Formula	Space group	Case	Theory	Remark	Result
In4Sn4Bi3Sb	#215	at 0.5 GPa	PBEsol	doubtful	electronic density of states near the Fermi level (within about 0.4 eV) 0.315 states/eV per atom
Pt2CoPdNi4Si4	#38	-	r2SCAN	-	electronic density of states near the Fermi level (within about 0.4 eV) 0.335 states/eV per atom
HfSnS2Te2	#74	-	LDA	-	electronic density of states near the Fermi level (within about 0.4 eV) 0.372 states/eV per atom
NbPdSi	#62	uniaxially strained by -1% along [100]	r2SCAN	-	electronic density of states near the Fermi level (within about 0.4 eV) 0.534 states/eV per atom; E_strained − E_unstrained 0.917 meV per atom; uniaxial stress σ (positive in tension) -1.972 GPa
Sr3Cr2N8	R-3m	on the lattice of Sr3Cr2O8	HLE17	-	electronic density of states near the Fermi level (within about 0.4 eV) 0.184 states/eV per atom; spin polarisation near the Fermi level -100 %; max. atomic spin moment m_s 1.194 μ_B
VAu	#123	-	SCAN	-	electronic density of states near the Fermi level (within about 0.4 eV) 0.770 states/eV per atom; max. atomic spin moment m_s 1.817 μ_B
ScAl5As5Se	P1	-	r2SCAN	-	electronic density of states near the Fermi level (within about 0.4 eV) 0.158 states/eV per atom
RuCoNiAl3	#156	-	r2SCAN	-	electronic density of states near the Fermi level (within about 0.4 eV) 0.412 states/eV per atom
Ba3SrNi2As2O12	#115	-	r2SCAN	doubtful: a missing or small moment may come from starting with too little spin, or none	electronic density of states near the Fermi level (within about 0.4 eV) 0.336 states/eV per atom
Ca2Rh	Pnma	-	OFR2	-	electronic density of states near the Fermi level (within about 0.4 eV) 0.500 states/eV per atom
NbIrCuAl	#215	-	LDA	-	electronic density of states near the Fermi level (within about 0.4 eV) 0.516 states/eV per atom
V11Mo	#71	-	r2SCAN	-	electronic density of states near the Fermi level (within about 0.4 eV) 1.478 states/eV per atom